DFT results

Our DFT code (PBE) run on TiN/HfO₂ (2.57 nm)/SiO₂ (0.4 nm) gate stack with 2 Al and 1 Zr in the cap plane, 3 vacancies in the oxygen plane and 4 vacancies in the contact plane finished: threshold voltage = 0.533 V, log10 of the gate leakage = -7.00 A/cm², channel charge = 2.68 10¹²/cm², effective work function = 4.73 eV, work of separation = 7.10 J/m²
Our DFT code (r2SCAN) run on TiC-gated HfO₂/SiO₂ bilayer (2.75 nm/0.4 nm) containing 1 cap-plane Sc along with 3 O-plane and 4 contact-plane vacancies finished: threshold voltage = 1.13 V, log10 of the gate leakage = -16.4 A/cm², channel charge = 5.23e-08 10¹²/cm², effective work function = 5.33 eV
VASP (PBE) run on TaC on 2.1 nm HfO2 and 0.5 nm SiO2, oxygen plane with 3 N, contact plane with 3 Ru finished: threshold voltage = 0.286 V, log10 of the gate leakage = -4.00 A/cm², effective work function = 4.48 eV
drift-diffusion with the PBEsol/HSE06 barrier run on MoC on 2.8 nm HfO2 and 0.7 nm SiO2, cap plane with 1 Al, oxygen plane with 3 vacant, contact plane with 4 vacant finished: threshold voltage = 0.745 V, channel charge = 0.0682 10¹²/cm²